Calculated properties

PET-OMat-S (machine-learned potential) gives a neutral N vacancy (V_N) (site 3 of 6) in YSc4InN6 (space group P3m1, #156) (pure-element reservoirs, 36-atom supercell) a defect formation enthalpy ΔH_f of 3.43 eV.

DFT-r2SCAN gives a (001)-oriented film of DySe (thickness: approx. 12 Å) (remark: doubtful: the cells may be in different spin or electronic states, so their differences needn't come from the stated change) a DOS near E_F (about ±0.2 eV) of 2.328 states/eV per atom, a spin polarization ratio near the Fermi energy of -84.84 % and a highest spin moment of any atom of 4.586 μB.

DFT-r2SCAN gives the (001) surface of LaNiCu2 (space group P-1) (18.0 Å film) a calculated band gap E_g of 0.00 eV.

rVV10 gives a neutral Zn interstitial in ZnO (space group Pbca) (32-atom cell, Zn-rich) (remark: doubtful: it includes the strain energy of another functional's geometry) a defect formation enthalpy ΔH_f of 3.04 eV.